crystal & space group & system & method & remark & substitution energy [eV] \\
\hline
BaCu2In & R-3m & cadmium replacing indium, substitution level 1/8 & BEEF-vdW & doubtful: it includes the strain energy of another functional's geometry & 0.26 \\
K2HfNbO6 & Fm-3m & cesium replacing potassium, substitution level 1/8 & SevenNet-0 (machine-learned potential) & - & 1.06 \\
WAlO4 & Cmmm & antimony replacing tungsten, substitution level 1/4 & r²SCAN & doubtful: two programs disagree under PBEsol & 2.09 \\
MgZn3Si2O8 & Imm2 & Al substituting for Mg, 1 in 4 & HSE06 & doubtful: it includes the strain energy of another functional's geometry & 2.08 \\
Ti2NbMoSe8 & P1 & Sb substituting for Se (site 1 of 4), 1 in 32 & r²SCAN+D3(BJ) & - & 2.11 \\
BaLu2O4 & I41/amd & sulfur replacing oxygen, substitution level 1/16 & MACE-MPA-0 (machine-learned potential) & - & 2.82 \\
AuAg12Sn3 & Amm2 & zinc replacing tin (site 1 of 2), substitution level 1/6 & MACE-MPA-0 (machine-learned potential) & - & 0.04 \\
Sc8As3SeS4 & R-3m & P substituting for As, 1 in 6 & r²SCAN & - & -0.35 \\
strontium orthostannate & Cmce & cadmium replacing strontium, substitution level 1/8 & GGA-PBEsol & - & 4.33 \\
AgInTe2 & I-42d & Sc substituting for Ag, 1 in 8 & HSE06 & - & -0.10 \\
MgTl2MnF6 & Fm-3m & chlorine replacing fluorine, substitution level 1/18 & r²SCAN & - & 2.65 \\
La8CoCu2 & C2/m & nickel replacing copper, substitution level 1/6 & MACE-MPA-0 (machine-learned potential) & - & -0.42 \\
delafossite PdCoO2 & R-3m & zirconium replacing palladium, substitution level 1/7 & vdW-DF2 & - & -3.83 \\
B3Si & Imma & Cr substituting for B (site 2 of 4), 1 in 24 & MACE-MPA-0 (machine-learned potential) & - & 1.94 \\
Cd2Hg4ZnTe7 & Cm & bismuth replacing tellurium (site 4 of 7), substitution level 1/21 & r²SCAN+D4 & - & 2.06 \\
BeZnGe2As4 & I-42m & tellurium replacing arsenic, substitution level 1/16 & HSE06 & doubtful: it includes the strain energy of another functional's geometry & 0.82 \\
HfRh6Ge3P & P-6m2 & tin replacing germanium, substitution level 1/9 & optB88-vdW & doubtful: it includes the strain energy of another functional's geometry & 0.92 \\
indium(III) antimonide & P3m1 & selenium replacing indium, substitution level 1/18 & r²SCAN & doubtful & 2.08 \\
Mg7In & Fm-3m & tin replacing indium, substitution level 1/8 & r²SCAN & doubtful & 0.00 \\
BaSn3O4 & P-62c & Li substituting for Sn, 1 in 12 & HSE06 & doubtful: it includes the strain energy of another functional's geometry & 0.29 \\
Ca2Zn3Ga4Si & C222 & mercury replacing gallium (site 2 of 3), substitution level 1/12 & GGA-PBEsol & doubtful & 0.27 \\
PbSnSSe & P21/m & phosphorus replacing selenium, substitution level 1/8 & MACE-MPA-0 (machine-learned potential) & - & 1.40 \\
Hf2Zn3Ga & Fmmm & Mg substituting for Zn (site 2 of 2), 1 in 18 & r²SCAN+SOC & doubtful: it includes the strain energy of another functional's geometry & 0.96 \\
α-germanium monotelluride & - & magnesium replacing germanium, substitution level 1/16 & r²SCAN & - & -1.65 \\
NbMo3 & P4/mmm & titanium replacing niobium, substitution level 1/8 & r²SCAN+SOC & doubtful: it includes the strain energy of another functional's geometry & -0.15 \\
fergusonite yttrium niobate & C2/c & cobalt replacing niobium, substitution level 1/4 & GGA-PBEsol & - & 8.95 \\
chromium mononitride & I4/mmm & antimony replacing chromium, substitution level 1/16 & r²SCAN+rVV10 & doubtful: it includes the strain energy of another functional's geometry & 4.94 \\
stannite CZGS & I-42m & silicon replacing copper, substitution level 1/10 & r²SCAN & - & 3.16 \\
magnesium orthogermanate & Fd-3m & silicon replacing germanium, substitution level 1/8 & GGA-PBEsol & - & -2.96 \\
Pt5Pd2Zn & I4/mmm & gold replacing platinum (next to 8 Pt and 4 Zn), substitution level 1/25 & GGA-PBEsol & - & 0.53 \\
zirconium trisulfide & P21/m & tin replacing zirconium, substitution level 1/8 & HSE06+D3(BJ) & - & 5.22 \\
Zr2Ti2Se5Te3 & P1 & arsenic replacing tellurium (site 2 of 3), substitution level 1/9 & HSE06+D3(BJ) & doubtful: it includes the strain energy of another functional's geometry & 1.04 \\